Calculated properties

- H interstitial near the amorphous SiO<sub>2</sub>/monolayer MoS<sub>2</sub> interface, 0.4 Å deep on the ML MoS<sub>2</sub> side of interface 1, +1 charge state bonded to 1 O, -1 charge state bonded to 1 S: HSE06+D3(BJ) (remark: one site in one model; shallow levels aren't counted; its depth differs with its charge) charge state of lowest formation energy for E<sub>F</sub> at the MoS<sub>2</sub> monolayer VBM 1 e, charge state with the lowest formation energy for E<sub>F</sub> at the CBM of ML MoS<sub>2</sub> -1 e
- AlN, Mg-H pair (Mg<sub>Al</sub>–H<sub>i</sub>), charge +1, spin 1/2, about Cs symmetry, nucleus: Al with 4 N at 1.89 Å, 2.9 Å from the atom with the most spin: r2SCAN on HSE06 geometries ²⁷Al quadrupolar coupling constant 1.19 MHz, Voronoi spin population of the atom -0.004 electrons
- bare InP(110), reaction AlMe3 → AlMe2* + Me* (dissociative adsorption), 1.47 nm² cell: r2SCAN+rVV10 Bader partial charge of the reacting indium atom at the transition state 1.02 e, Bader partial charge of the reacting phosphorus atom at the transition state -1.37 e, Bader partial charge of the reacting aluminum atom at the transition state 2.31 e, Bader partial charge of the reacting carbon atom at the transition state -0.46 e
- Ga_As defect near the Al<sub>2</sub>O<sub>3</sub>/In<sub>0.5</sub>Ga<sub>0.5</sub>As(001) interface with cation termination, In<sub>0.5</sub>Ga<sub>0.5</sub>As side of interface 1 (upper cation-terminated (001) face, against Al<sub>2</sub>O<sub>3</sub>), 8.0 Å deep, coordinated by 2 Ga + 2 In: DFT (r2SCAN) (remark: one site in one model; the same calculation in HSE06 missed its lab check) defect effective U parameter centered on charge state 0 0.44 eV, defect effective U parameter centered on charge state -1 0.37 eV
- silanol-terminated alpha-quartz SiO<sub>2</sub> (0001) surface, 9.7 OH nm⁻², all geminal, etch step (*O)2Si(OH)2 + HCl(g) + H2O(g) → (*O)2SiCl(OH) + H2O(g) + H2O(g) (HCl replacing OH, with H2O as the proton's relay), cell area 1.44 nm²: ωB97M-V//r2SCAN+rVV10 (remark: r2SCAN+rVV10 missed its lab check on barriers; a higher saddle may lie on the way; the saddle covers only a later part of the step; the saddle covers only part of the step) barrier for the reverse step, starting from the adsorbed products 0.51 eV
- monoclinic HfO<sub>2</sub> [P2<sub>1</sub>/c], vanadium-for-Hf substitution, charge -2, spin 3/2, about C1 symmetry, nucleus: O with 2 Hf at 1.99 to 2.01 Å and 1 V at 2.09 Å, 2.09 Å from the atom with the most spin: r2SCAN on HSE06 geometries (remark: in a test radical the isotropic part was over 25% off the all-electron value) isotropic ¹⁷O HFCC 0.10 MHz, uniaxial hyperfine constant b of the oxygen-17 nucleus (A∥ = a + 2b) 0.47 MHz
- adsorption of W(CO)<sub>6</sub> on fluorinated anatase TiO<sub>2</sub>(101) bearing 5.2 terminal and 5.2 bridging F per nm², associative (non-dissociative) adsorption at 0.86 nm⁻²: r2SCAN+rVV10 (remark: the gap nearly closes, so it's sensitive to the cell and method) net charge of the adsorbed species by Bader partitioning 0.03 e, vacuum energy level shift on adsorption -0.18 eV
- gaseous SnH2(NH3), name: amminedihydridotin: G0W0@ωB97X-D3(BJ)//ωB97X-D3(BJ) (remark: not checked against measurements) electron binding energy of occupied level 2, numbered downward from the highest with degenerate levels taken together 10.0 eV, electron binding energy of occupied level 3, numbered downward from the highest with degenerate levels taken together 12.3 eV, electron binding energy of occupied level 4, numbered downward from the highest with degenerate levels taken together 15.6 eV, electron binding energy of occupied level 5, numbered downward from the highest with degenerate levels taken together 18.4 eV, electron binding energy of occupied level 6, numbered downward from the highest with degenerate levels taken together 29.4 eV
- bare θ-TaN(0001), ending in Ta, ordered monolayer of the amine C12H27N (R-NH2 → RNH2*, R = dodecyl): r2SCAN+rVV10 on rev-vdW-DF2 geometries (remark: this kind of calculation missed its lab check) molecular areal density of lowest energy per molecule (candidates 3.84, 4.48 and 5.38) 3.84 molecules/nm²
- free-standing ZrO<sub>2</sub> slab (parent phase: polar orthorhombic Pca21, orientation: (111), cation layers: 6), c-polarized, +P face with 1 extra OH⁻ and −P face with 1 extra H⁺, doped 2 Y for Zr with 1 O vacancy per 46 Å² cell, dopants at the +P surface: one-shot HSE06 on r2SCAN+rVV10 orbitals and geometries (remark: the same calculation in r2SCAN+rVV10 missed its lab check; includes a lasting rearrangement of the host) E<sub>seg</sub> (vs. film center, negative = favorable) -1.069 eV per Y
- vapor-phase exchange reaction [Hf(N(CH<sub>3</sub>)<sub>2</sub>)4] + Si<sub>2</sub>H<sub>6</sub> → [HfH(N(CH<sub>3</sub>)<sub>2</sub>)3] + CH<sub>3</sub>N(CH<sub>3</sub>)SiH<sub>2</sub>SiH<sub>3</sub>: ωB97M-V//ωB97X-D3(BJ) Eckart tunneling correction factor for the highest transition state at 100 °C 1, Eckart tunneling correction factor for the highest transition state at 200 °C 1, Eckart tunneling correction factor for the highest transition state at 300 °C 1, Eckart tunneling correction factor for the highest transition state at 400 °C 1
- reaction Si<sub>3</sub>H<sub>8</sub>* → SiH<sub>3</sub>SiHSiH<sub>3</sub>* + H* on Si-terminated NbSi<sub>2</sub>(10-12) precovered with 7.8 CH<sub>3</sub>O per nm², A = 1.53 nm²: harmonic transition-state theory on r2SCAN+rVV10//rev-vdW-DF2 (remark: the same calculation in rev-vdW-DF2 missed its lab check on clean surfaces' barriers; the surface itself rearranges; the barrier may be too low, as DFT didn't follow the whole path) log10(reaction probability per collision from the gas) at 300 °C, site blocking by the layer ignored -19.4
- MgZnSe<sub>2</sub> [P-4m2], Cu interstitial, atomically ordered alloy, each species in equilibrium with its pure elemental phase: hybrid DFT (HSE06) (remark: a lower state may be missing; not checked against measurements) ΔH<sub>f</sub> (E<sub>F</sub> = E<sub>VBM</sub> + E<sub>g</sub>/2) 0.71 eV, thermodynamically stable charge state at E<sub>F</sub> = E<sub>VBM</sub> + E<sub>g</sub>/2 1 e, E<sub>form</sub> at the VBM (q = +1) -0.76 eV
- diamond cubic Si [Fd-3m], Pt on Si's site next to S on Si's site, net spin 0 μB at charge +2 and 1 μB at charge +1: hybrid DFT (HSE06) offset ΔQ of the potential energy curve minima for charge states +2 and +1 1.47 amu^½ Å, maximum atomic displacement between charge states +2 and +1 0.10 angstrom
- gaseous Zr2(thd)2(OiPr)6 in the saturated vapor over solid Zr2(thd)2(OiPr)6, molecular crystal (P-1, 1 f.u. per primitive cell), disordered crystal modelled with a single ordered arrangement: r2SCAN+rVV10//rev-vdW-DF2 (remark: the same calculation in rev-vdW-DF2 missed its lab check on differences between like compounds; melting and decomposition are ignored; a very soft mode may overstate the entropy and pressure) mole fraction in the saturated vapor at a total pressure of 1 Torr 0.19
- hydroxylated monoclinic ZrO2(-111), with 4.5 bridging OH per nm², O atom (bonded to C, and to Zr of the surface; one of 2 alike) of intact adsorbed CO2, coverage 0.75 per nm²: r2SCAN ΔSCF on r2SCAN+rVV10 geometries (remark: its lab check passed, but had no case like this; a bond of the surface opens) O 1s core ionization energy (relative to the vacuum level of the surface with no adsorbate, calibrated using one experimental peak) 536.57 eV, XPS chemical shift of O 1s from the substrate component 1.91 eV, initial-state component of the O 1s binding energy shift with respect to the substrate line 0.71 eV, screening component of the substrate-referenced oxygen 1s binding-energy shift 1.20 eV
- amorphous oxide of Ga and Zn in the atomic ratio 1:5, Zn atom (with a share of the trapped electrons; neighbours O at 1.98, 2.04 and 2.09 Å; nearest metal Zn at 2.44 Å; 2.46 Å from the defect) at interstitial H (charge -1; as a hydroxyl; nearest metals Zn at 2.4 Å, Zn at 2.5 Å, Zn at 2.5 Å, Zn at 2.8 Å and Zn at 3.1 Å): r2SCAN ΔSCF (remark: not checked against measurements; a learned potential made the glass; it may ionize in a larger cell; metals trap two of the electrons, and in HSE06 such forms are almost never as stable as charge +1; without the cell's charged background, about 0.2 eV higher per unit of positive charge) Zn 2p core-level binding energy shift relative to the Zn average in the defect-free film -0.52 eV
- pristine Cu(111), C atom (bonded to O and Co; one of 2 alike) of intact adsorbed Co2(CO)8, surface coverage 1.14 nm⁻²: r2SCAN on r2SCAN+rVV10 geometries (remark: at best metastable, as a reacted form is lower) C Bader charge (ground state) 1.07 e
- ScF<sub>3</sub>(100) (6-fold coordinated site), reaction Sc* + 3 F* + HCOOH(g) → Sc vacancy + ScF2(HCOO)(g) + HF(g) at a top Sc atom (originally bonded to 6 F), cell area 1.62 nm²: RPBE//r2SCAN+rVV10 (remark: r2SCAN+rVV10 missed its lab check on which materials etch; includes a rearrangement of the surface; the vacancy's form may be peculiar to r2SCAN+rVV10) overall reaction energy, normalised to the number of atoms removed 4.00 eV
- wurtzite GaN [P63mc], Fe on Ga's site next to P on N's site, charge 0, spin 5/2, about C3v symmetry, nucleus: Ga with 4 N at 1.94 to 1.96 Å, 3.22 Å from the atom with the most spin, mean of 6 alike: hybrid DFT (HSE06) nuclear quadrupole coupling constant (NQCC) of gallium-69 4.61 MHz, quadrupole asymmetry parameter 0.30, Voronoi spin population of the atom 0.009 electrons, s-projected spin magnetization within the atom's PAW sphere 0.002 electrons, l = 1 component of the spin population in the atom's PAW sphere 0.004 electrons, d-orbital spin population in the atom's PAW sphere 0.004 electrons
- protonolysis reaction TiH<sub>3</sub>Cl(g) + H<sub>2</sub>(g) → TiH<sub>4</sub>(g) + HCl(g): collision-limit rate theory on PW6B95-D3(BJ)//ωB97X-D3(BJ) (remark: the same calculation in ωB97M-V missed its lab check on rates; no saddle was found, and the real rate may be far lower) upper bound on log10(k<sub>∞</sub>/cm³ molecule⁻¹ s⁻¹) at 100 °C -37.7, upper bound on log10(k<sub>∞</sub>/cm³ molecule⁻¹ s⁻¹) at 200 °C -31.6, upper bound on log10(k<sub>∞</sub>/cm³ molecule⁻¹ s⁻¹) at 300 °C -27.6, upper bound on log10(k<sub>∞</sub>/cm³ molecule⁻¹ s⁻¹) at 400 °C -24.8
- W-site-doped 2H-WS<sub>2</sub> (P63/mmc) with an atomic ratio Tc/(W + Tc) of 4.17% (7.7×10²⁰ cm⁻³), no SOC, bulk layered, periodic neutral dopants at the undoped r2SCAN+rVV10 lattice constants, mm2 site: r2SCAN on r2SCAN+rVV10 geometries (remark: not checked against measurements; another form is close in energy, and other methods may prefer it) band centre of the majority-spin Tc d states in the conduction band above the VBM 1.58 eV, minimum energy of the spin-majority Tc d level in the CB, measured from the valence band maximum 1.20 eV, top of the technetium d level, majority spin, in the conduction band, above the valence band edge 2.14 eV, majority-channel occupation of the conduction-band Tc d level 0.0 %, Tc site-projected fraction of the majority-channel Tc d-like CB states 33 %
- 3C-SiC, Ag-for-Si substitution, 3C polytype, charge -1, spin 1, about C3v symmetry, nucleus: Si with 4 C at 1.81 to 1.90 Å, 3.8 Å from the atom with the most spin, mean of 3 alike: DD-PBE0 on HSE06 geometries (remark: the isotropic part lacks core polarization) Fermi-contact hyperfine coupling a for silicon-29 -3.79 MHz, anisotropic ²⁹Si hyperfine constant b (A∥ = a + 2b) -0.41 MHz
- near-interfacial C-on-O defect (H added) in Al<sub>2</sub>O<sub>3</sub> (amorphous) on In<sub>2</sub>O<sub>3</sub>(001) (bixbyite), in bixbyite In<sub>2</sub>O<sub>3</sub>, 2.5 Å from interface 1: HISS (remark: one site in one model; a metastable level in HSE06; includes a wider rearrangement of the stack; the same calculation in HSE06 missed its lab check) ε(+2/+1) relative to the valence band maximum of bixbyite In<sub>2</sub>O<sub>3</sub> 2.88 eV, ε(+1/0) relative to the valence band maximum of bixbyite In<sub>2</sub>O<sub>3</sub> 3.47 eV